Calculated properties

We ran r²SCAN on interstitial H at the Σ5 (310)[001] symmetric tilt grain boundary in fluorite CoSi2 (1.12 solute atoms/nm²) (remark: a lower structure may exist) and found that its shortest H-Co distance is 1.61 Å, its shortest H-Si distance is 1.93 Å, its Bader charge of the H solute is -0.23 e and its expansion normal to the boundary, relative to the clean one is 0.02 Å.